formula & symmetry & case & method & remark & result \\
\hline
an isolated pair of neutral Sc and Os atoms & - & lowest electronic state found, classical scattering by the repulsive part of the potential, by centre-of-mass energy & scalar-relativistic PBE0 & not checked against measurements & diffusion cross section at 100 eV 3.95 Å²; diffusion cross section at 300 eV 2.61 Å²; diffusion cross section at 1000 eV 1.50 Å²; diffusion cross section at 3000 eV 0.798 Å² \\
electron-impact cracking of SiFBr2I gas to SiFBr2⁺ + I + 2e⁻ & - & - & B2GP-PLYP-D3(BJ)//ωB97X-D3(BJ) & not checked against measurements & thermochemical onset at 0 K 10.97 eV \\
surface reaction SiClI* → SiCl* + I* on the Si-terminated MnP-type RhSi(011) surface (axes b < a < c) & - & - & rev-vdW-DF2 & - & Si–I distance in the transition state, breaking bond 3.65 Å; transition-state imaginary-mode wavenumber with immobile slab atoms, sign dropped 133 cm⁻¹; net Bader charge of the adsorbate at the transition state 0.16 e; zero-point energy contribution to the forward activation barrier -0.01 eV \\
m-HfO2 (space group P21/c) with substitutional Y at 12.5% of cation sites and F at 6.25% of anion sites & - & zero pressure, one Hf28Y4O60F4 SQS & r²SCAN+rVV10 & - & Z*(Y), mean 3.91 e; Z*(Hf), mean 5.07 e; Z*(O), mean -2.52 e; Z*(F), mean -1.51 e \\
AgY & Pm-3m & relaxed using the r2SCAN functional & r²SCAN with spin–orbit coupling & - & mean Fermi velocity vF 6.58 ×10⁵ m/s \\
the aqueous cleavage of the Si-N bond of Si(NH2)3-NHSi(CH3)3 (a cluster model of SiCN) by water (helped by H3PO4) & - & 3 further explicit waters, etchant at 1 mol/L, associative path & ωB97M-V/SMD//B3LYP-D4 & this method missed its lab check & free energy of the product complex with respect to the isolated reactants at 25 °C -118.3 kJ mol⁻¹ \\
amorphous InGaZnO4 generated with a cooling rate of 3 K/ps & - & O atom (bonded to 1 In and 2 Ga; to 1 In, 2 Ga and 1 Zn without the defect; 2.57 Å from the defect) at an O vacancy holding one H (charge -1; as H on metal; the missing O was bonded to 2 Ga and 2 Zn; nearest metals Zn at 1.3 Å, Zn at 1.6 Å, Ga at 2.3 Å, In at 2.8 Å and Ga at 3.2 Å) & r2SCAN & not checked against measurements; a learned potential made the glass; it may ionize in a larger cell; metals trap two of the electrons, and in HSE06 such forms are almost never as stable as charge +1; without the cell's charged background, about 0.2 eV higher per unit of positive charge; with the core hole its sign may differ & O 1s binding energy shift without final-state effects, relative to the O average in the defect-free film -0.17 eV; initial-state ΔBE(O 1s) vs. the same atom without the defect -0.18 eV \\
aqueous-phase deprotonation reaction [In(C2H4NO2)(H2O)4]²⁺ → [In(C2H4NO2)(OH)(H2O)3]⁺ + H⁺ & - & ligand, in any protonation state: glycinate & r²SCAN-D4/SMD//B3LYP-D4 with no outer waters and a literature proton hydration energy & the same calculation in ωB97M-V/SMD missed its lab check; the method's mean absolute error on like measurements is 4.0 log units & dissociation constant (pKa, 25 °C) 1.1 \\